We ran HSE06 on a substitutional Te atom in diamond cubic Si (#227) (charge +1, 1 unpaired electron) (remark: from a small supercell, whose images affect the defect strongly) and found that its distance from Te to Si (the 3 nearest Si) is 2.63 Å, its stretching force constant between Te and Si (the 3 nearest Si) is 3.8 eV/Å², its distance from Te to Si (the 4th nearest Si) is 2.63 Å and its stretching force constant between Te and Si (the 4th nearest Si) is 5.0 eV/Å².